compound & symmetry & case & functional & remark & result \\
\hline
SrRu2SiP & I4mm & Cu substituting for Ru, 1 in 10 & LDA & - & average DOS within approximately ±0.4 eV of the Fermi level 0.388 states/eV per atom \\
trigonal Sn$_5$Ge$_7$ & #143 & - & OFR2 & - & average DOS within approximately ±0.4 eV of the Fermi level 0.098 states/eV per atom \\
D022 vanadium trialuminide & #139 & Ta at the Al position (Ta$_{Al}$) (site 2 of 2), 1/27 substitution & LAK & - & average DOS within approximately ±0.4 eV of the Fermi level 0.312 states/eV per atom \\
AlB2-type magnesium diboride & #191 & Bi at the Mg position (Bi$_{Mg}$), 4.17% Bi doping & r²SCAN+SOC & - & average DOS within approximately ±0.4 eV of the Fermi level 0.212 states/eV per atom \\
tetragonal ordered Mg$_{0.5}$Zn$_{1.5}$LaAl$_2$ & #115 & neutral Mg-on-La antisite (Mg$_{La}$), supercell of 30 atoms & HSE12s & - & average DOS within approximately ±0.4 eV of the Fermi level 0.302 states/eV per atom \\
orthorhombic dinickel silicide (Ni$_2$Si) & #59 & neutral Si-on-Ni antisite (Si$_{Ni}$) (13-fold site), supercell of 36 atoms & r2SCAN & - & average DOS within approximately ±0.4 eV of the Fermi level 0.350 states/eV per atom \\
trigonal Ni$_6$BSi$_2$ & #157 & neutral Ni vacancy (V$_{Ni}$) (13-fold site), supercell of 27 atoms & HSE06 & - & average DOS within approximately ±0.4 eV of the Fermi level 0.285 states/eV per atom \\
trigonal Y$_3$IrNi$_2$Al$_3$ & #157 & - & HSE06 & - & average DOS within approximately ±0.4 eV of the Fermi level 0.611 states/eV per atom \\
L21 NbCo$_2$Al & - & In at the Nb position (In$_{Nb}$), 1/8 substitution & r2SCAN & - & average DOS within approximately ±0.4 eV of the Fermi level 0.291 states/eV per atom; electron spin polarization in an energy window around E$_F$ 76.02 %; total spin magnetic moment of the cell 14 Bohr magnetons; highest spin moment of any atom 1.169 Bohr magnetons \\
orthorhombic ordered ScAs$_{0.25}$Sb$_{0.75}$ & #65 & neutral interstitial H atom (H$_{i}$), supercell of 32 atoms & OFR2 & doubtful: the average over energy may be far from the value at the Fermi level itself, and can even change the other way & average DOS within approximately ±0.4 eV of the Fermi level 0.202 states/eV per atom \\
In2GaTe2Se & C2 & S substituting for Se, 1 in 5 & r2SCAN & - & average DOS within approximately ±0.4 eV of the Fermi level 0.376 states/eV per atom \\
orthorhombic Co$_2$RhNi$_2$Al$_5$ & #38 & - & LDA & - & average DOS within approximately ±0.4 eV of the Fermi level 0.487 states/eV per atom \\